Computed values

When the gas-phase dissociation CrO2H(NMe2) → CrO2H + NMe2 is calculated with CCSD(T)//ωB97X-D3(BJ) (remark: not checked against measurements; some of this molecule's thresholds have a large triples correction), the ΔE_diss(0 K) is 3.81 eV.
We ran B2GP-PLYP-D3(BJ)//ωB97X-D3(BJ) on the reaction PH2(NiPr2)(g) → PH2(g) + NiPr2(g) (remark: not checked against measurements) and found that its ΔE_diss(0 K) is 2.69 eV.
We ran B2GP-PLYP-D3(BJ)//ωB97X-D3(BJ) on the gas-phase dissociation SeCl(NHtBu) → SeCl + NHtBu (remark: not checked against measurements) and found that its ΔE_diss(0 K) is 2.56 eV.
When the gas-phase dissociation SbCl2(NHtBu) → SbCl(NHtBu) + Cl is calculated with CCSD(T)//ωB97X-D3(BJ) (remark: not checked against measurements), the ΔE_diss(0 K) is 3.49 eV.
When gas-phase PdF(hfac) → PdF + hfac (hfac: hexafluoroacetylacetonato) is calculated with r2SCAN-D4//ωB97X-D3(BJ) (remark: not checked against measurements), the ΔE_diss(0 K) is 3.28 eV.
We ran B2GP-PLYP-D3(BJ)//ωB97X-D3(BJ) on the gas-phase dissociation AsMe2(NiPr2) → AsMe2 + NiPr2 (remark: not checked against measurements) and found that its ΔE_diss(0 K) is 2.38 eV.
We ran ωB97M-V//ωB97X-D3(BJ) on the gas-phase dissociation Cr(CO)4(OH2) → Cr(CO)4 + H2O (remark: not checked against measurements) and found that its ΔE_diss(0 K) is 0.98 eV.
We ran r2SCAN-D4//ωB97X-D3(BJ) on the gas-phase dissociation Hf(iPr)(NMe2)3 → Hf(NMe2)3 + iPr (remark: not checked against measurements) and found that its ΔE_diss(0 K) is 2.75 eV.
When the gas-phase dissociation SiF3(iPr-amd) → SiF2(iPr-amd) + F (iPr-amd: N,N'-diisopropylacetamidinato) is calculated with ωB97M-V//ωB97X-D3(BJ) (remark: not checked against measurements), the ΔE_diss(0 K) is 6.97 eV.
When the gas-phase dissociation Y(allyl)3 → Y(allyl)2 + allyl is calculated with ωB97M-V//ωB97X-D3(BJ) (remark: not checked against measurements), the ΔE_diss(0 K) is 3.24 eV.
We ran CCSD(T)//ωB97X-D3(BJ) on the gas-phase dissociation WCl5(SH) → WCl4(SH) + Cl (remark: not checked against measurements; some of this molecule's thresholds have a large triples correction) and found that its ΔE_diss(0 K) is 1.81 eV.
We ran r2SCAN-D4//ωB97X-D3(BJ) on the gas-phase dissociation PtCpMe3 → PtMe3 + Cp (remark: not checked against measurements) and found that its ΔE_diss(0 K) is 3.00 eV.
When the gas-phase dissociation Zr(OMe)4(SMe2) → Zr(OMe)4 + Me2S is calculated with B2GP-PLYP-D3(BJ)//ωB97X-D3(BJ) (remark: not checked against measurements), the ΔE_diss(0 K) is 0.45 eV.
We ran B2GP-PLYP-D3(BJ)//ωB97X-D3(BJ) on the gas-phase dissociation MoO2(NH2)(iPr-amd) → MoO2(NH2) + iPr-amd (iPr-amd: N,N'-diisopropylacetamidinato) (remark: not checked against measurements) and found that its ΔE_diss(0 K) is 4.19 eV.
We ran B2GP-PLYP-D3(BJ)//ωB97X-D3(BJ) on the gas-phase dissociation La(NEtMe)2(OH) → La(NEtMe)(OH) + NEtMe (remark: not checked against measurements) and found that its ΔE_diss(0 K) is 3.43 eV.
We ran r2SCAN-D4//ωB97X-D3(BJ) on the gas-phase dissociation CoCp(C4H6) → CoCp + 1,3-C4H6 (ligand: butadiene) (remark: not checked against measurements) and found that its ΔE_diss(0 K) is 3.14 eV.